- silicon-rich a-SiN:H ([H] = 13 at.%, cell composition Si52N56H16), reaction Si-N + H2 → Si-H + H-N of one molecule with one Si-N bond, lowest obtained in a survey of bonds of the same type: PBE0-D3(BJ) on r2SCAN+rVV10 geometries (remark: barely checked against measurements; the glass is a bond-switching model; probably about 0.2 eV too low, to judge by coupled cluster on molecules) reaction barrier measured from the free molecule and the empty glass 1.07 eV
- OH⁻-induced splitting of GeCl(OH)2-OGeH3 (GeO2 model cluster) at its Ge–O bond under aqueous conditions, explicit solvation by 3 further H2O, 1 mol dm⁻³ etchant, by an associative mechanism: ωB97M-V/SMD//B3LYP-D4 (remark: this method missed its lab check) ΔG of the reactant complex vs. separated reactants (25 °C) -17.0 kJ mol⁻¹, Gibbs energy change at 25 °C on going from the separated reactants to transition state 1 (Ge-O formation accompanied by 2 H transfers) 18.1 kJ mol⁻¹, free energy of intermediate 1 (adduct) at 25 °C with respect to the separated reactants -48.2 kJ mol⁻¹, ΔG(TS2, 2 H transfers) vs. separated reactants at 25 °C 12.4 kJ mol⁻¹, relative Gibbs energy of the adduct INT2 (25 °C, separated reactants as zero) 4.0 kJ mol⁻¹, free energy of the third transition state (Ge-O bond breaking) with respect to the isolated reactants at 25 °C 10.9 kJ mol⁻¹
- disordered RuO2 layer on Ru(0001), with 3.8 OH per nm² (a model of ruthenium's native oxide), reaction RuO4 → RuO3* + O*, 1.57 nm² cell: r2SCAN+rVV10 (remark: not checked against measurements; one patch of a glass that a learned potential made) reaction energy from the separated reactants to the adsorbed products -1.85 eV
- reaction Ru(EtCp)2(g) + 5 H2(g) → Ru(s) + 7 C2H4(g): rev-vdW-DF2 (remark: this method missed its lab check, putting depositions too far uphill) electronic energy change of the reaction, ΔE 2.36 eV, ΔG at 200 °C with each gas at 1 bar 1.04 eV, ΔG at 300 °C with each gas at 1 bar 0.67 eV, ΔG at 400 °C with each gas at 1 bar 0.32 eV
- added Ru atom in a-Y2Si2O7, net charge 0, mean of per-cell minimum-energy sites: DFT (r2SCAN) (remark: not checked against measurements; a learned potential made the glass) dissolution energy relative to bulk Ru 3.87 eV, solution energy relative to an isolated Ru atom -2.40 eV
- TaN [P-62m], O trapped at a vacancy of Ta, the lowest of the inequivalent Ta sites, O next to 3 Ta and 6 N, including the vacancy's formation, O taken from O2 gas, removed Ta referred to the pure element: r2SCAN+rVV10 on rescaled r2SCAN geometries (remark: not checked against measurements) solution energy without ZPE correction 0.65 eV, zero-point-corrected dissolution energy (zero-point term from r²SCAN) 0.71 eV
- CCHCHO* → CHCHC* + O* on Ir(111): harmonic transition-state theory on optB88-vdW//rev-vdW-DF2 (remark: the same calculation in rev-vdW-DF2 missed its lab check on barriers) log10 of the forward rate constant in s⁻¹ at 200 °C -3.0, log10 of the forward rate constant in s⁻¹ at 300 °C -0.2, log10 of the forward rate constant in s⁻¹ at 400 °C 1.7, log10 of the backward rate constant in site⁻¹ s⁻¹ at 300 °C and unit coverages 2.7
- second transition state in the aqueous cleavage of the Si-C bond of SiF3-CH3 (a cluster model of a low-k organosilicate) by water, 3 further explicit waters, in pure water, associative path; at this point: Si-C breaks and 2 H transfers: B3LYP-D4/C-PCM Si–C(leaving group) distance 2.041 Å, unsigned wavenumber of the imaginary mode 1211 cm^-1
- O + Kr system (two neutral atoms in free space), lowest-lying electronic state obtained: scalar-relativistic r2SCAN HOMO energy at 2.8 Å -7.68 eV
- clean CoSi2(111) surface with Si–Co–Si trilayer termination, Cl atom (in Cl3Ta; bonded to Ta, and to Si of the surface) of reacted TaCl5 (split into Cl3Ta (on Co and Si), Cl (on Si) and Cl (on Co and Si)), adsorbed at a surface density of 0.91 × 10¹⁴ per cm²: r2SCAN ΔSCF on r2SCAN+rVV10 geometries (remark: its lab check passed, but had no case like this; other products may be lower) BE(Cl 2p3/2) relative to the Fermi edge with single-line experimental calibration 198.62 eV
- gas-phase dissociative electron attachment e⁻ + Hf(NMe2)2(OMe) → Hf(NMe2)2 + OCH3⁻: PBE0-D3(BJ)//ωB97X-D3(BJ) (remark: not checked against measurements) thermodynamic threshold (T = 0 K) 3.53 eV
- gaseous MoF⁺, quintet, cation of: molybdenum monofluoride: ωB97X-D3(BJ) net atomic charge of molybdenum in the Hirshfeld scheme 1.22 e, net atomic charge of fluorine in the Hirshfeld scheme -0.22 e, Hirshfeld spin density on Mo 3.84, Hirshfeld spin density on F 0.16
- the gas-phase dissociation RuOCl3 → RuOCl2 + Cl: B2GP-PLYP-D3(BJ)//ωB97X-D3(BJ) (remark: not checked against measurements; a ground state's spin is unsure) bond dissociation energy (BDE) at 0 K 2.30 eV
- gaseous ScCl3⁺, doublet, cation of: scandium trichloride: ωB97X-D3(BJ) shortest center-to-ligand Sc-Cl distance 2.187 Å, longest center-to-ligand Sc–Cl distance 2.335 Å, smallest ∠(Cl–Sc–Cl) 69 °, θ_max(Cl–Sc–Cl) 120 °
- the reaction CH2CH* → CH2C* + H* on Al-terminated Al3Ta(110): RPBE//rev-vdW-DF2 barrier height from the adsorbed reactant to the transition state 1.00 eV
- wurtzite AlN [P63mc], Au at the Al position (Au_Al), q = -2, defect density 1×10²⁰ cm⁻³, without phonon-carrier scattering, orientational average: r2SCAN + T-matrix and Boltzmann transport (remark: this method missed its lab check on dopants that give free carriers; the defect's scattering is probably a little low; may not be converged in the phonon mesh; rough, as an atom is too loosely held to be harmonic) phonon thermal conductivity degradation (T = 300 K) 64 %, 1/κ_defective − 1/κ_pristine at 300 K 5.2 m K/kW